Calculations on fluorine at the oxygen position in orthorhombic La2SnO5 in Pnma with the study of a defect in HSE06 (in r2SCAN's lattice) yield a defect's deepest level by HSE06, from the nearer band edge of 0.93 eV and a dopant donor level below the conduction-band bottom, by HSE06 of 0.93 eV.
Calculations on orthorhombic Zn2GaPN4 in Pmn21 with HSE06 hybrid DFT yield a computed band gap of 3.69 eV.
With r2SCAN+rVV10, we obtain for orthorhombic Pb2Bi2S5(100) surface in Pnma an ionization energy of 5.63 eV.
With r2SCAN meta-GGA, we obtain for a neutral oxygen-site vacancy in cubic Gd3YO6 in Ia-3 (in the oxygen-rich limit) a formation energy of 6.85 eV.
Calculations on hexagonal YMoN2 in P63/mmc (spin polarization neglected) with r2SCAN meta-GGA yield a volume of 11.8 Å³/atom.
Calculations on AsSe2 in C2 with an optimally tuned hybrid (PBE-based, with a spin-orbit correction) yield a computed excess of the least direct gap over the band gap, by the optimally tuned hybrid of 0.16 eV.
With DFT (PBEsol), we obtain for hexagonal Ta2V3Si(10-10) surface in P63/mmc a surface energy of 2.78 J/m2.
With HSE06 hybrid DFT, we obtain for SnTe3O8 in Ia-3 a computed least direct gap of 4.65 eV.
Calculations on interstitial S in ScHf3N4 in Pm-3m with r2SCAN meta-GGA (remark: with one N atom pushed out of its site) yield a volume that one added S atom takes up of 24.0 Å³.
Calculations on silver at the zinc position in monoclinic Zn2WO4 in C2/c with the study of a defect (r2SCAN, along one configuration coordinate) yield a width of the defect's emission band at half its height, at 300 K of 0.39 eV and a defect's Huang-Rhys factor of 14.6.
With HSE06 hybrid DFT, we obtain for monoclinic BiZn24Ga23O24N24 in Cm a computed band gap with spin-orbit coupling of 2.10 eV.
Calculations on trigonal Ba12La7LuTi8Nb8O60 in P3m1 with r2SCAN meta-GGA yield a density of 6.29 g/cm³, an energy above competing phases of 47 meV/atom and a cohesive energy of 6.65 eV/atom.
Calculations on Co3Sn7 in Im-3m with r2SCAN meta-GGA yield a shear modulus of 48 GPa and a Young's modulus of 125 GPa.
With r2SCAN+rVV10, we obtain for a neutral zinc-site vacancy in orthorhombic CsYZnTe3 in Cmcm a change of the net moment by a vacancy of 1.02 μB.
With r2SCAN meta-GGA, we obtain for interstitial H in Mg2C3 in C2/m a binding energy of one added H atom of -1.70 eV, a volume that one added H atom takes up of 6.0 Å³ and a change of the cell's net moment with one H atom added of 1 μB.
With r2SCAN meta-GGA, we obtain for a neutral cobalt-site vacancy in tetragonal CoPt5 in P4/mmm (in the cobalt-rich limit) a formation energy of 1.60 eV.